| Crystal | System | Functional | Remark | E$_{b}$ = E$_{slab}$ + E$_{atom}$ − E$_{slab}$+atom [eV] |
|---|---|---|---|---|
| a single Mg adatom on bare CoSi2(111), ending in a Si-Co-Si trilayer | unreacted with the surface | r²SCAN+rVV10 | this method missed its lab check | 3.21 |